Calculated properties

1. SiH3N(CH3)2* → SiH2N(CH3)2* + H* on Co/Si-terminated CoSi(100) with 3.4 preadsorbed CH2CHCH2 per nm², 1.17 nm² cell: optB88-vdW//rev-vdW-DF2 (remark: the same calculation in rev-vdW-DF2 missed its lab check on clean surfaces' barriers; an adsorbed state may be short-lived; it may split as it lands; the barrier may be too high, as the path starts above the reactants' lowest state; the layer rearranges into a higher form than its reference, and a lower one may exist) ETS − EIS, with the adsorbed reactant as initial state 0.41 eV
2. the reaction SiCl2I* → SiCl2* + I* on Co/Si-terminated CoSi2(110): rev-vdW-DF2 (remark: this method missed its lab check) ETS − EIS, with the adsorbed reactant as initial state 0.06 eV
3. the reaction Ta(HN(CH3)2)(N(CH3)2)4N* → Ta(N(CH3)2)4N* + HN(CH3)2* on N-terminated ε-TaN(10-11): optB88-vdW//rev-vdW-DF2 (remark: the same calculation in rev-vdW-DF2 missed its lab check) ETS − EIS, with the adsorbed reactant as initial state 0.23 eV
4. the reaction COH* → CO* + H* on Mo/Si-terminated tetragonal MoSi2(110): optB88-vdW//rev-vdW-DF2 (remark: the same calculation in rev-vdW-DF2 missed its lab check) ETS − EIS, with the adsorbed reactant as initial state 0.96 eV
5. surface reaction CCCC(C)O* → CCCCC* + O* over θ-CuAl2(101) (Al/Cu termination): rev-vdW-DF2 (remark: this method missed its lab check; the surface itself rearranges) ETS − EIS, with the adsorbed reactant as initial state 0.88 eV
6. Ir–ring bond cleavage in adsorbed Ir(cyclo[C(CH2CH2)CHCHCHCH]) on Ir(100), giving Ir* and cyclo[C(CH2CH2)CHCHCHCH]*: r2SCAN+rVV10//rev-vdW-DF2 (remark: the same calculation in rev-vdW-DF2 missed its lab check; an adsorbate's ring lies on the surface, and has nearly left its metal; the surface itself rearranges; the barrier may be far too high, as the path may not begin at the reactant's lowest pose; only an estimate, as no saddle converged) ETS − EIS, with the adsorbed reactant as initial state 0.69 eV
7. dissociation step H2(a) → 2 H(a) over Mo(110) with an adlayer of 3.6 PF3 per nm², 1.12 nm² cell: r2SCAN+rVV10//rev-vdW-DF2 (remark: the same calculation in rev-vdW-DF2 missed its lab check on clean surfaces' barriers; it may split as it lands; the top lies below the separated reactants or products) ETS − EIS, with the adsorbed reactant as initial state -0.05 eV
8. reaction AlH(CH3)2* → AlH(CH3)* + CH3* on Al-terminated γ-TiAl(110) precovered with 4.4 N(CH3)2 per nm², 1.37 nm² cell: RPBE//rev-vdW-DF2 (remark: the layer rearranges into a higher form than its reference, and a lower one may exist; an adsorbed state may be short-lived; only an estimate, as no saddle converged; further bonds break past the saddle; the reactant is unbound in this method, so this means little) ETS − EIS, with the adsorbed reactant as initial state 0.56 eV
9. CH2C* → CH2* + C* on Al-terminated Ni2Al3(10-11): rev-vdW-DF2 (remark: this method missed its lab check) ETS − EIS, with the adsorbed reactant as initial state 1.73 eV
10. the reaction Al(N(CH3)2)2(Cp)* → Al(N(CH3)2)2* + (Cp)* on Al/Cu-terminated η2-CuAl(001) (axes b < c < a): rev-vdW-DF2 (remark: this method missed its lab check; an adsorbate's ring lies on the surface, and has nearly left its metal; the barrier may be too low, as DFT didn't follow the whole path) ETS − EIS, with the adsorbed reactant as initial state 0.81 eV
11. Zr(C2H5)Br3* dissociation to Zr(C2H4)Br3* + H* on the (110) face of Al-terminated D0₂₃ (ZrAl3-type) ZrAl3: rev-vdW-DF2 (remark: this method missed its lab check; the barrier may be too low, as DFT didn't follow the whole path) ETS − EIS, with the adsorbed reactant as initial state 0.71 eV
12. the reaction SiH3CH3* → CH3* + SiH3* on Si-terminated tetragonal WSi2(112) precovered with 16.9 F per nm², 1.24 nm² cell: optB88-vdW//rev-vdW-DF2 (remark: the same calculation in rev-vdW-DF2 missed its lab check on clean surfaces' barriers; the surface itself rearranges; the layer rearranges into a lower form than its reference; the layer has a lower arrangement that the search missed; the barrier may be too high, as the path starts above the reactants' lowest state; counts from the reactant's rearranged layer; the top may be too high, as its layer is in a higher form than the reactant's; may include a further rebuilding of the surface; only an estimate, as no saddle converged) ETS − EIS, with the adsorbed reactant as initial state 5.73 eV
13. reaction Ni(iPr-dad)2* → Ni(CH3CH(CH3)NCHCHNC(CH3)CH3)(iPr-dad)* + H* on Ni/Si-terminated NiSi(111) precovered with 2.6 H per nm², 1.54 nm² cell, iPr-dad: 1,4-diisopropyl-1,4-diazabutadiene: RPBE//rev-vdW-DF2 (remark: the reactant is unbound in this method, so this means little) ETS − EIS, with the adsorbed reactant as initial state 0.56 eV
14. elementary step MoO(OH)Br2* + * → MoO2Br2* + H* on Mo5Si3(110) with Si termination: r2SCAN+rVV10//rev-vdW-DF2 (remark: the same calculation in rev-vdW-DF2 missed its lab check; the barrier may be too low, as DFT didn't follow the whole path) ETS − EIS, with the adsorbed reactant as initial state 1.43 eV
15. splitting of chemisorbed Rh(PF3) into a rhodium adatom and adsorbed PF3 on Rh(100): rev-vdW-DF2 (remark: this method missed its lab check; a ligand is bound by another atom than usual; the saddle is mainly another motion than the bond's breaking) ETS − EIS, with the adsorbed reactant as initial state 0.02 eV
16. decomposition of SiBr2I* into SiBrI* and Br* over Si/Ti-terminated TiSi2(131) in the C54 phase (lattice constants ordered a < b < c): optB88-vdW//rev-vdW-DF2 (remark: the same calculation in rev-vdW-DF2 missed its lab check) ETS − EIS, with the adsorbed reactant as initial state 0.12 eV